{"formula": "monoclinic Hf₀.₇₅Zr₀.₂₅O₂ (P21/c) with uncompensated O vacancies on 6.25% of O sites", "case": "stress-free, one quasi-random Hf24Zr8O60 cell", "xc": "r2SCAN+rVV10", "monoclinic angle [degrees]": 98.8, "volume per cation site [Å³]": 34.10}
{"formula": "(Y, Ta) co-doped monoclinic HfO₂ (P21/c) with 3.12% Y and 3.12% Ta on the cation sites", "case": "stress-free, one quasi-random Hf30YTaO64 cell", "xc": "r2SCAN+rVV10", "monoclinic angle [degrees]": 99.2, "volume per cation site [Å³]": 34.33}
{"formula": "germanium-doped ZrO₂, monoclinic P21/c polymorph, 9.38% cation-site doping", "case": "stress-free, one quasi-random Zr29Ge3O64 cell", "xc": "r2SCAN+rVV10", "monoclinic angle [degrees]": 98.4, "volume per cation site [Å³]": 34.78}
{"formula": "(In, Ta) co-doped monoclinic Hf₀.₅Zr₀.₅O₂ (P21/c) with 3.12% In and 3.12% Ta on the cation sites", "case": "stress-free, one quasi-random Hf15Zr15InTaO64 cell", "xc": "r2SCAN+rVV10", "monoclinic angle [degrees]": 99.1, "volume per cation site [Å³]": 34.58}
{"formula": "(Si, Sn) co-doped monoclinic ZrO₂ (P21/c) with 6.25% Si and 6.25% Sn on the cation sites", "case": "stress-free, one quasi-random Zr28Si2Sn2O64 cell", "xc": "r2SCAN+rVV10", "remark": "the monoclinic phase is strongly distorted; a more distorted form of the stress-free monoclinic phase is lower", "monoclinic angle [degrees]": 98.4, "volume per cation site [Å³]": 34.76}
{"formula": "vacancy-compensated Y-doped Hf₀.₂₅Zr₀.₇₅O₂ (monoclinic, P21/c) with 12.5% Y on cation sites and 3.12% vacancies on O sites", "case": "stress-free, one quasi-random Zr21Hf7Y4O62 cell", "xc": "r2SCAN+rVV10", "monoclinic angle [degrees]": 98.9, "volume per cation site [Å³]": 35.50}
{"formula": "vacancy-compensated Co-doped ZrO₂ (monoclinic, P21/c) with 6.25% Co on cation sites and 3.12% vacancies on O sites", "case": "stress-free, one quasi-random Zr30Co2O62 cell", "xc": "r2SCAN+rVV10", "monoclinic angle [degrees]": 99.5, "volume per cation site [Å³]": 34.95, "net spin moment of the cell (from a start with parallel spins) [μB]": 6}
{"formula": "monoclinic (P21/c) ZrO2 with Ga on 12.5% of the cation sites and F on 6.25% of the anion sites", "case": "stress-free, one quasi-random Zr28Ga4O60F4 cell", "xc": "r2SCAN+rVV10", "monoclinic angle [degrees]": 98.8, "volume per cation site [Å³]": 34.80}
{"formula": "(Gd, Nb) co-doped monoclinic ZrO₂ (P21/c) with 12.5% Gd and 12.5% Nb on the cation sites", "case": "stress-free, one quasi-random Zr24Gd4Nb4O64 cell", "xc": "r2SCAN+rVV10", "monoclinic angle [degrees]": 98.8, "volume per cation site [Å³]": 35.35}
{"formula": "vacancy-compensated Pb-doped ZrO₂ (monoclinic, P21/c) with 9.38% Pb on cation sites and 4.69% vacancies on O sites", "case": "stress-free, one quasi-random Zr29Pb3O61 cell", "xc": "r2SCAN+rVV10", "monoclinic angle [degrees]": 97.8, "volume per cation site [Å³]": 35.18}
{"formula": "tellurium-doped Hf₀.₅Zr₀.₅O₂, monoclinic P21/c polymorph, 3.12% cation-site doping", "case": "stress-free, one quasi-random Zr16Hf15TeO64 cell", "xc": "r2SCAN+rVV10", "monoclinic angle [degrees]": 99.2, "volume per cation site [Å³]": 34.88}
{"formula": "(Y, P) co-doped monoclinic HfO₂ (P21/c) with 9.38% Y and 9.38% P on the cation sites", "case": "stress-free, one quasi-random Hf26Y3P3O64 cell", "xc": "r2SCAN+rVV10", "monoclinic angle [degrees]": 100.8, "volume per cation site [Å³]": 35.17}
{"formula": "vacancy-compensated Ga-doped Hf₀.₇₅Zr₀.₂₅O₂ (monoclinic, P21/c) with 6.25% Ga on cation sites and 1.56% vacancies on O sites", "case": "stress-free, one quasi-random Hf23Zr7Ga2O63 cell", "xc": "r2SCAN+rVV10", "monoclinic angle [degrees]": 99.2, "volume per cation site [Å³]": 34.31}
{"formula": "monoclinic (P21/c) ZrO2 with Mo on 12.5% of the cation sites and compensating vacancies on 6.25% of the cation sites", "case": "stress-free, one quasi-random Zr26Mo4O64 cell", "xc": "r2SCAN+rVV10", "monoclinic angle [degrees]": 98.6, "volume per cation site [Å³]": 34.79}
{"formula": "P21/c ZrO₂ co-doped with 6.25% Y on the cation sublattice and 3.12% F on the anion sublattice", "case": "stress-free, one quasi-random Zr30Y2O62F2 cell", "xc": "r2SCAN+rVV10", "monoclinic angle [degrees]": 99.1, "volume per cation site [Å³]": 35.49}
{"formula": "carbon-doped ZrO₂, monoclinic P21/c polymorph, 12.5% cation-site doping", "case": "stress-free, one quasi-random Zr28C4O64 cell", "xc": "r2SCAN+rVV10", "monoclinic angle [degrees]": 98.7, "volume per cation site [Å³]": 35.39}
{"formula": "monoclinic (P21/c) HfO2 with La on 6.25% of the cation sites and Mo on 3.12% of the cation sites", "case": "stress-free, one quasi-random Hf29La2MoO64 cell", "xc": "r2SCAN+rVV10", "monoclinic angle [degrees]": 98.9, "volume per cation site [Å³]": 34.93}
{"formula": "monoclinic (P21/c) ZrO2 with Te on 12.5% of the cation sites", "case": "stress-free, one quasi-random Zr28Te4O64 cell", "xc": "r2SCAN+rVV10", "monoclinic angle [degrees]": 99.0, "volume per cation site [Å³]": 35.90}
{"formula": "monoclinic (P21/c) Hf0.5Zr0.5O2 with Ti on 9.38% of the cation sites", "case": "stress-free, one quasi-random Zr15Hf14Ti3O64 cell", "xc": "r2SCAN+rVV10", "monoclinic angle [degrees]": 99.3, "volume per cation site [Å³]": 34.19}
{"formula": "cerium-doped HfO₂, monoclinic P21/c polymorph, 9.38% cation-site doping", "case": "stress-free, one quasi-random Hf29Ce3O64 cell", "xc": "r2SCAN+rVV10", "monoclinic angle [degrees]": 99.0, "volume per cation site [Å³]": 35.07}
{"formula": "vacancy-compensated Sc-doped Hf₀.₅Zr₀.₅O₂ (monoclinic, P21/c) with 6.25% Sc on cation sites and 1.56% vacancies on O sites", "case": "clamped to the polar phase's (001) plane at 0% biaxial strain, in its own lowest orientation, one quasi-random Hf15Zr15Sc2O63 cell", "xc": "r2SCAN+rVV10", "monoclinic angle [degrees]": 98.7, "volume per cation site [Å³]": 34.40, "mean in-plane stress (positive if tensile) [GPa]": -0.9}
{"formula": "La,Sc-codoped m-Hf₀.₅Zr₀.₅O₂ (P21/c), 3.12% La and 3.12% Sc per cation site, compensating V_O on 1.56% of O sites", "case": "stress-free, one quasi-random Hf15Zr15LaScO63 cell", "xc": "r2SCAN+rVV10", "monoclinic angle [degrees]": 99.0, "volume per cation site [Å³]": 34.89}
{"formula": "monoclinic (P21/c) HfO2 with La on 6.25% of the cation sites, compensating vacancies on 1.56% of the O sites and uncompensated vacancies on 1.56% of the O sites", "case": "stress-free, one quasi-random Hf30La2O62 cell", "xc": "r2SCAN+rVV10", "monoclinic angle [degrees]": 98.5, "volume per cation site [Å³]": 34.67}
{"formula": "Ge-doped monoclinic ZrO₂ (P21/c) with 3.12% of cation sites doped and uncompensated O vacancies on 3.12% of O sites", "case": "stress-free, one quasi-random Zr31GeO62 cell", "xc": "r2SCAN+rVV10", "monoclinic angle [degrees]": 99.2, "volume per cation site [Å³]": 35.08}